Computed values

Task: estimate the r²SCAN result for a small hole polaron in pyrite platinum pernitride (remark: no self-trapped carrier was found).
Answer: E_ST 0.00 eV

Q: What does r²SCAN give for a small hole polaron in magnesium metastannate (space group R3c)?
A: The E_ST is 0.67 eV, the level energy relative to the VBM (E − E_VBM) is 1.87 eV, the distortion energy E_dist is 1.20 eV and the hopping barrier is 0.06 eV.

Q: What does r²SCAN give for a small electron polaron in Sr2CuGaO3S (space group P4/nmm) (remark: no self-trapped carrier was found)?
A: The E_ST is 0.00 eV.

Task: estimate the r²SCAN result for a self-trapped electron in CsLiCN2 (space group P2/c) (remark: no self-trapped carrier was found).
Answer: E_ST 0.00 eV

Q: What does r²SCAN give for a self-trapped electron in alpha-TeO2 (space group P41212)?
A: The E_ST is 0.48 eV, the trap level below the conduction band edge is 2.59 eV and the distortion energy E_dist is 2.11 eV.

Task: estimate the r²SCAN result for a small hole polaron in ordered MgGe0.5Si0.5N2 (space group Pmn21).
Answer: E_ST 0.25 eV, level energy relative to the VBM (E − E_VBM) 0.79 eV and distortion energy E_dist 0.54 eV

Task: estimate the r²SCAN result for a self-trapped electron in MgGe2O5 (space group P-1) (remark: no self-trapped carrier was found).
Answer: E_ST 0.00 eV

Task: estimate the r²SCAN result for a self-trapped hole in Ca2Sb2O7 (space group Imma).
Answer: E_ST 0.66 eV, level energy relative to the VBM (E − E_VBM) 1.93 eV, distortion energy E_dist 1.27 eV and hopping barrier 0.24 eV

Task: estimate the r²SCAN+rVV10 result for a small hole polaron in ordered AgIn0.5Al0.5Te2 (space group I-4) (remark: no self-trapped carrier was found).
Answer: E_ST 0.00 eV

Task: estimate the r²SCAN+rVV10 result for a small electron polaron in Hf2TiS6 (space group C2/m) (remark: no self-trapped carrier was found).
Answer: E_ST 0.00 eV

Q: What does r²SCAN+rVV10 give for a small electron polaron in WO(P2O7) (space group C2/m)?
A: The E_ST is 0.41 eV, the trap level below the conduction band edge is 1.19 eV and the distortion energy E_dist is 0.78 eV.

Q: What does r²SCAN+rVV10 give for a small electron polaron in C6H6N4O3Pb (space group P-1) (remark: the carrier may be free)?
A: The E_ST is 0.47 eV, the trap level below the conduction band edge is 1.05 eV, the distortion energy E_dist is 0.58 eV and the hopping barrier is 0.47 eV.

Q: What does r²SCAN give for a small hole polaron in Lu3B5O12 (space group Pmna)?
A: The E_ST is 0.96 eV, the level energy relative to the VBM (E − E_VBM) is 2.21 eV, the distortion energy E_dist is 1.25 eV and the hopping barrier is 0.35 eV.

Q: What does r²SCAN give for a small hole polaron in Sm2CoScO6 (space group P21/c)?
A: The E_ST is 0.42 eV, the level energy relative to the VBM (E − E_VBM) is 1.04 eV, the distortion energy E_dist is 0.62 eV and the hopping barrier is 0.14 eV.

Q: What does r²SCAN give for a small hole polaron in ScVO2(SeO3)2 (space group P21/c)?
A: The E_ST is 0.47 eV, the level energy relative to the VBM (E − E_VBM) is 1.32 eV, the distortion energy E_dist is 0.85 eV and the hopping barrier is 0.18 eV.

Task: estimate the r²SCAN+rVV10 result for a self-trapped hole in Tl2TeO3 (space group P21/c).
Answer: E_ST 0.35 eV, level energy relative to the VBM (E − E_VBM) 1.17 eV, distortion energy E_dist 0.82 eV and hopping barrier 0.19 eV